Simulation summary

Formula, System, Functional, Remark, Bader charge of Hf (ground state) [e], "Bader charge of Hf (with the core hole, counting its charge) [e]"
bare monoclinic HfO2(-111), "surface Hf atom (bonded to 6 O, and to N of the adsorbate; 1.1 Å below the adsorbate-free surface's top heavy atom) beside intact adsorbed SiMe3(NHSiMe3), coverage 0.76 per nm²", r2SCAN on r2SCAN+rVV10 geometries, "at best metastable, as a reacted form is lower", 2.65, 2.77